Simulation summary

Calculations on a (1 1 1) slab of Sr6ZrO8 [No. 225] with r2SCAN yield a γ_surf of 1.24 J m⁻².

With r2SCAN, we obtain for a (1 1 2) slab of Mn2FeRh3Sb2 [No. 115] a γ_surf of 1.26 J m⁻².

With r2SCAN, we obtain for a (0 0 1) slab of TiFeCo [No. 74] a γ_surf of 2.64 J m⁻².

With r2SCAN, we obtain for a (1 0 1) slab of ZrTaIr2SnSb [No. 115] (remark: may be polar) a γ_surf of 1.88 J m⁻².

Calculations on the (110) surface of IrInSn [F-43m] with r2SCAN yield a γ_surf of 1.05 J m⁻².

With r2SCAN+rVV10, we obtain for the (111) surface of CsLa27As26 [Pm-3m] (remark: perhaps lowered by a distortion) a γ_surf of 0.81 J m⁻².

Calculations on a (0001) slab of Ba6Ti3Te2O18 [No. 166] with r2SCAN yield a γ_surf of 0.52 J m⁻².

With r2SCAN+rVV10, we obtain for a (1 0 3) slab of CsRbSc2O4 [No. 99] a γ_surf of 0.80 J m⁻².

Calculations on a (1 1 4) slab of Nb3B4 [No. 71] with r2SCAN yield a γ_surf of 2.99 J m⁻².

With r2SCAN, we obtain for a (1 1 1) slab of MgTaZn6 [No. 225] a γ_surf of 1.40 J m⁻².

Calculations on a (3 1 0) slab of Sc2GaSi2 [No. 127] with r2SCAN yield a γ_surf of 1.12 J m⁻².

With r2SCAN, we obtain for the (113) surface of NiPd4Pt8Al [Amm2] a γ_surf of 1.86 J m⁻².

With r2SCAN, we obtain for a (3 3 1) slab of FeRh2Cu [No. 225] a γ_surf of 2.28 J m⁻².

Calculations on a (20-21) slab of NbNi6Al [No. 194] (NM calculation) with r2SCAN yield a γ_surf of 2.63 J m⁻².

Calculations on the (001) surface of PdCu47Ge6 [P1] with r2SCAN yield a γ_surf of 1.33 J m⁻².

With r2SCAN, we obtain for the (010) surface of Na8CdSb2O10 [P-1] a γ_surf of 0.46 J m⁻².

Calculations on the (221) surface of Ti2IrBe [Fm-3m] with r2SCAN yield a γ_surf of 2.01 J m⁻².

With r2SCAN, we obtain for a (1 1 0) slab of Li5AlTe4 [No. 11] a γ_surf of 0.27 J m⁻².

Calculations on a (3 3 1) slab of In7GaP8 [No. 216] with r2SCAN+rVV10 (remark: may be polar) yield a γ_surf of 1.04 J m⁻².

With r2SCAN, we obtain for a (1 3 0) slab of Rb2SnP2 [No. 72] a γ_surf of 0.24 J m⁻².

Calculations on the (103) surface of TiMnCo [Imma] with r2SCAN yield a γ_surf of 2.35 J m⁻².

With r2SCAN+rVV10, we obtain for a (0 0 1) slab of MgNiP2S6 [No. 4] a γ_surf of 0.55 J m⁻².

Calculations on the (0001) surface of InAlO2 [R-3m] with r2SCAN yield a γ_surf of 0.56 J m⁻².

With r2SCAN, we obtain for a (10-14) slab of LiAg3Ta4O12 [No. 161] a γ_surf of 1.12 J m⁻².

Calculations on a (1 0 0) slab of eta-carbide W3Co3C with r2SCAN yield a γ_surf of 3.35 J m⁻².

Calculations on a (10-12) slab of CdScHf2N2 [No. 194] with LDA yield a γ_surf of 1.97 J m⁻².

With r2SCAN, we obtain for a (1 0 -1) slab of K4Zn2OS3 [No. 8] a γ_surf of 0.31 J m⁻².

Calculations on a (2 0 -3) slab of TaWFeCoGeSi [No. 1] (NM calculation) with r2SCAN (remark: may be polar) yield a γ_surf of 2.96 J m⁻².

With r2SCAN, we obtain for the (110) surface of Th4Mg3Si2 [Amm2] a γ_surf of 0.88 J m⁻².

Calculations on a (3 3 1) slab of Mo2ReAl [No. 225] with r2SCAN yield a γ_surf of 2.49 J m⁻².

Calculations on a (01-12) slab of Al2Ti3Se8Br2 [No. 166] with r2SCAN+rVV10 yield a γ_surf of 0.26 J m⁻².

With r2SCAN, we obtain for a (0 0 1) slab of magnesium manganite [No. 141] (a different cut) (remark: may be polar) a γ_surf of 1.13 J m⁻².